At the PBE0 level, Y2Zr5O13 (P1) shows a formation energy of -3.6 eV/atom.